A neutral Si vacancy in CaVSi2O6 (space group C2/c) was studied in r2SCAN+U, where its change in net magnetic moment per vacancy equals 0.57 μ_B. Within r2SCAN+rVV10, LiCuGa2Te4 (space group No. 82) is found to have a theoretical density of 5.35 g/cc, a formation energy with respect to competing phases of 10 meV per atom and an atomization energy per atom of 3.24 eV/atom. The neutral O vacancy in praseodymium zirconate pyrochlore was studied in DFT-r2SCAN (remark: 4f moments left out), where its change in net magnetic moment per vacancy equals 0.00 μ_B. LaNiAsO (102) (space group No. 129) was studied in PET-MAD, on structures that it relaxed and DFT didn't (remark: on (102), next to Ni), where its activation energy for dissociative chemisorption of H2(g) (ML potential energies and geometries) equals 0.49 eV, its ΔE‡(H2* dissociation, MLIP//MLIP) equals 0.59 eV, its transition-state energy E_TS for dissociative adsorption of H2 (ML force field for both relaxation and energies) equals 0.49 eV and its co-adsorption energy of neighbouring H2 fragments from a machine-learning interatomic potential at its own optimised geometries equals 0.47 eV. Within r2SCAN+U, γ-dinickel orthosilicate (100) (remark: with the H2O split) is found to have a ΔE_ads(H2O) at a metal/metalloid cation site of -1.75 eV and a ΔΔE_ads(H2O − NH3) at a metal/metalloid ion site of -0.30 eV. Within DFT-r2SCAN, Y6Bi17TiO36 (100) (space group No. 1) is found to have a surface formation energy of 0.5 J m⁻². orthorhombic molybdenum digermanide (001) was studied in RPA, on RPBE's structures, where its RPA adsorption energy of CO equals -1.04 eV. LaMo2SbO9 (space group C2/c) was studied in DFT-HSE06, where its calculated smallest valence-to-conduction band separation at the same k-point equals 4.54 eV, its calculated SOC-corrected band gap equals 4.48 eV, its theoretical density equals 4.39 g/cc and its formation energy with respect to competing phases equals -31 meV per atom. Within r2SCAN+rVV10, a (010)-oriented surface of LaNb(PO4)2(SO4) (space group No. 9) is found to have a surface formation energy of 1.0 J m⁻². Zr2Ni3Ga5 (space group No. 36) was studied in DFT-r2SCAN, where its shear modulus G equals 65 GPa and its Young's modulus equals 168 GPa. Within DFT-r2SCAN, Ca2Cu2Sn3 (space group Cmcm) is found to have a calculated energy band gap of 0.0 eV. Within DFT-r2SCAN, Ti2NbGa (001) (space group No. 63) is found to have an electron work function of 4.3 eV. Y6Bi17NbO36 (space group P1) was studied in DFT-r2SCAN, where its theoretical density equals 7.78 g/cc, its formation energy with respect to competing phases equals 101 meV per atom and its atomization energy per atom equals 4.81 eV/atom. BaIn2 (space group No. 74) was studied in DFT-r2SCAN, where its shear modulus G equals 25 GPa and its Young's modulus equals 60 GPa. Within rev-vdW-DF2, In2TeS (space group No. 156) is found to have a theoretical density of 4.33 g/cc and a formation energy with respect to competing phases of 126 meV per atom. Within RPA, on RPBE's structures, YTaGe (001) (space group No. 129) is found to have a RPA adsorption energy of CO of -1.06 eV.